Simulation summary

| crystal | symmetry | case | theory | remark | result |
|---|---|---|---|---|---|
| GaFe₅ | Cmmm | Ga interstitial | DFT (r2SCAN) | - | effective volume of one added gallium atom 22.0 Å3; change in total cell magnetisation on addition of one gallium atom -0.94 μB |
| PtFe₄ | I4/m | Ga at an interstitial site | DFT (r2SCAN) | - | effective volume of one added gallium atom 23.6 Å3; change in total cell magnetisation on addition of one gallium atom -0.94 μB |
| Cd₄SeS₃ | Pmn2₁ | Ga at an interstitial site | r2SCAN+rVV10 | - | effective volume of one added gallium atom 21.9 Å3; change in total cell magnetisation on addition of one gallium atom 0.00 μB |
| Ni₈LaSrB₂ | P6/mmm | Ga at an interstitial site | DFT (r2SCAN) | with one Ni atom pushed out of its site | effective volume of one added gallium atom 18.9 Å3 |
| NbZr₃C₄ | R-3m | Ga at an interstitial site | DFT (r2SCAN) | with one C atom pushed out of its site | effective volume of one added gallium atom 21.7 Å3 |